First-principles data

At the optB88-vdW//r²SCAN+rVV10 level, tetrakis(dimethylamido)titanium adsorbed on a full inhibitor layer of acetylacetone (enol) (bound by Hacac → C5H7O2* + ½ H2; 2.5 per nm²), less one molecule per cell, on clean Ru(0001) (1.57 nm² surface unit cell) (remark: not checked against measurements) shows a molecular adsorption energy (negative if bound) of -1.07 eV.
At the optB88-vdW//r²SCAN+rVV10 level, H2 adsorbed on amorphous SiO2 with 4.1 OH per nm², carrying the product of Ru(chd)(CO)3 → Ru(chd)(CO)2* + CO (1.45 nm² surface unit cell) (remark: not checked against measurements; one patch of a glass that a learned potential made; the precursor's own reaction is doubtful; the slab has a lower form) shows a molecular adsorption energy (negative if bound) of -0.04 eV.
At the optB88-vdW//r²SCAN+rVV10 level, MoCl5 adsorbed on a full inhibitor layer of CF3C2H4SH (bound by CF3C2H4SH + NH2* → C3H4SF3* + NH3; 3.4 per nm²), less one molecule per cell, on amorphous Si3N4 with 4.3 NH2 and 4.3 NH per nm² (1.16 nm² cell) (remark: not checked against measurements; one patch of a glass that a learned potential made; the reference layer relaxed to a lower form; the slab has a lower form) shows a molecular adsorption energy (negative if bound) of -1.23 eV.
According to optB88-vdW//r²SCAN+rVV10, tetrakis(dimethylamido)hafnium adsorbed on a full inhibitor layer of N,N-dimethylaniline (bound by PhNMe2 → C8H10N* + ½ H2; 2.0 per nm²), less one molecule per cell, on clean W(110) (1.48 nm² surface unit cell) (remark: not checked against measurements) has a molecular adsorption energy (negative if bound) of -0.92 eV.